| compound | system | method | remark | log10 of the equilibrium site occupancy (fraction of sites) by the intact molecule at 250 °C, neglecting reactions |
|---|---|---|---|---|
| clean (001) surface of C54-type TiSi2 | HfCl4 adsorbed on a full inhibitor layer of acetylacetone (enol) (bound by Hacac → C5H7O2* + H*; 2.6 per nm²), cell footprint 1.57 nm², gas pressure set to 10 Pa | transition-state theory on rev-vdW-DF2//r2SCAN+rVV10 | not checked against measurements; the slab has a lower form; with estimated vibrations | -10.7 |
| methylated a-SiO2 (SiOCH model) with 2.8 Si-CH3 and 1.4 OH per nm² | RuO4 adsorbed on a full inhibitor layer of octylphosphonic acid (bound by OctPO3H2 + OH* → PC8H18O3* + H2O; 0.7 per nm²), cell footprint 1.45 nm², gas pressure set to 10 Pa | transition-state theory on ωB97M-V//r2SCAN+rVV10 | not checked against measurements; one patch of a glass that a learned potential made; the slab may have a lower form; with estimated vibrations | -7.5 |